hexagonal TaCu [P-6m2] was studied in SCAN, where its density of states within about 0.2 eV of the Fermi level equals 0.594 states/eV per atom and its mean Fermi velocity equals 5.239 10⁵ m/s.
Within r²SCAN, cubic KPtIn [F-43m] is found to have a density of states within about 0.2 eV of the Fermi level of 0.462 states/eV per atom and a mean Fermi velocity of 4.670 10⁵ m/s.
Within MS2, Ge7Si [Cmm2] (+2% biaxial strain in the (001) plane) is found to have a volume of 23 Å³/atom.
P2S5 [Fdd2] was studied in SevenNet-l3i5+D3(BJ) (machine-learned potential), where its lowest optical phonon at the zone centre (negative if imaginary) equals 15.58 cm⁻¹.
Within GFN1-xTB (tight binding), RuCo3Si8 [Cmmm] (at 2.5 GPa) is found to have a volume of 14 Å³/atom.
Within LDA, fluorite-type NiSi2 is found to have a lattice constant a of 5.351 Å, a density of 4.980 g/cm³, a mean distance to the nearest neighbour of 2.317 Å, a shortest distance from Si to its first shell of neighbours of 2.317 Å and a longest distance from Si to its first shell of neighbours of 2.317 Å. In experiments on NiSi2 (Fm-3m), a = 5.395 Å (fluorite) and the density is 4.83 g/cm³.
Within LDA, LiNbO3-type MnSnO3 ((0001) in-plane biaxial strain of +2%) is found to have a largest spin moment on one atom of 4.256 μB.
Within PET-OMat-S (machine-learned potential), tetragonal CaFe2O4 [I4_1/amd] (remark: doubtful: it relaxed to a cell whose proportions differ from the given one's by over 8%) is found to have a lowest optical phonon at the zone centre (negative if imaginary) of 145.1 cm⁻¹.
Within PET-OMat-S (machine-learned potential), trigonal InGaAlSb3 [P3m1] is found to have a bulk modulus of 42 GPa.
cubic MgZnAl4O8 [F-43m] ((001) in-plane biaxial strain of +1.5%) was studied in GGA-PBE, where its density equals 3.911 g/cm³, its mean distance to the nearest neighbour equals 1.931 Å, its shortest distance from O to its first shell of neighbours equals 1.921 Å, its longest distance from O to its first shell of neighbours equals 1.984 Å and its strain normal to the (001) plane equals -1.631 %.
Within HSE03, monoclinic HfZrO4 [Pc] is found to have a calculated smallest direct gap of 5.678 eV.
Within GGA-PBE, CSiO4 [F222] is found to have a mean electron effective mass of 0.59 m_e.
Within r²SCAN, TaW5N6 [Pm] (+1.6% biaxial strain in the (001) plane) is found to have a longest distance from W to its first shell of neighbours of 2.299 Å and a strain normal to the (001) plane of -1.354 %.
Within GGA-PBE, monoclinic W3Mo [C2/m] (chemically ordered, R-3m) is found to have a density of states within about 0.4 eV of the Fermi level of 0.522 states/eV per atom.
Pt4SiGe3 [R3] (on the lattice of Ni4SiGe3) was studied in GGA-PBE, where its mean distance to the nearest neighbour equals 2.421 Å and its mean distance from the Pt site to its 13 nearest neighbours equals 2.704 Å.
Within GGA-PBEsol, δ-NbN is found to have a density of 8.501 g/cm³, a mean distance to the nearest neighbour of 2.186 Å, a lattice constant a of 4.371 Å and a mean distance from the Nb site to its 6 nearest neighbours of 2.186 Å. When it is measured, the density is 8.36 g/cm³ (cubic) and a = 4.394 Å (NaCl type, 298 K).
Within rVV10, orthorhombic WMo3Te8 [Imm2] (+1.5% uniaxial deformation along [001]) is found to have a hole mass (harmonic mean over directions) of 1.365 m_e, an energy relative to the unstrained cell of 1.909 meV/atom and a uniaxial stress, positive in tension of 1.515 GPa.
Within r²SCAN, tetragonal Pb2HgF6 [I4/mmm] is found to have a formation energy of -2.2 eV/atom.
rhombohedral YAlO3 [R-3c] (+2.25% biaxial (0001) strain at constant perpendicular cell length) was studied in r²SCAN, where its lowest optical phonon at the zone centre (negative if imaginary) equals 59.69 cm⁻¹.
Within GGA-PBEsol, cubic PtNi3 [Pm-3m] (constrained to the MnNi3 lattice) is found to have a density of states at the Fermi level of 1.671 states/eV per atom, a spin polarisation near the Fermi level of -60.46 % and a largest spin moment on one atom of 0.554 μB.
Within SevenNet-0 (machine-learned potential), Zr3HfO8 [P-4m2] (-1.5% biaxial strain in the (110) plane) is found to have a volume of 11 Å³/atom.
Within r²SCAN, tetragonal Ba2BiTaO6 [P4/mmm] (P = 5 GPa) is found to have a lattice constant a of 4.243 Å, a lattice constant c of 8.515 Å, a density of 8.240 g/cm³, a mean distance to the nearest neighbour of 2.233 Å, a shortest distance from Bi to its first shell of neighbours of 2.121 Å and a longest distance from Bi to its first shell of neighbours of 2.341 Å.
rhombohedral Eu2Y2Rh9Ge5 [R-3m] was studied in PBE+U, where its volume equals 18 Å³/atom.
BaSrIrO4 [I4mm] was studied in MACE-MPA-0 (machine-learned potential), where its bulk modulus equals 113 GPa.
Within r²SCAN, trigonal SrGe2Si2 [P-3m1] is found to have a bulk modulus of 52 GPa.
orthorhombic Nd3Fe2Ga2 [Pnma] was studied in GGA-PBE, where its volume equals 22 Å³/atom.
Sb2GaP2As [P3m1] was studied in WC, where its density of states within about 0.2 eV of the Fermi level equals 0.228 states/eV per atom.
tetragonal TaVSe5 [I4mm] (P = 4 GPa) was studied in GGA-PBEsol, where its change in volume equals -9.484 %.
Within GGA-PBE, NiCu [Pmmn] (-0.75% biaxial strain in the (001) plane) is found to have a net magnetic moment of 0.1 μB/atom.
Within GGA-PBEsol, cubic Ca3Ga [Fm-3m] is found to have an elastic constant C44 of 21.15 GPa, a Poisson's ratio (Hill average) of 0.286, a longitudinal speed of sound in a polycrystal of 3.986 km/s, a transverse speed of sound in a polycrystal of 2.182 km/s and an elastic Debye temperature of 235.6 K.
monoclinic Ta2NbWO8 [P2/m] was studied in GGA-PBEsol (remark: doubtful: it includes the strain energy of another functional's geometry), where its formation energy equals -2.4 eV/atom.
Within GGA-PBE, rhombohedral Si2CGe [R3m] is found to have a density of 3.807 g/cm³, a mean distance to the nearest neighbour of 2.044 Å, a lattice constant a of 3.447 Å and a mean distance from the Si site to its first shell of neighbours of 2.024 Å.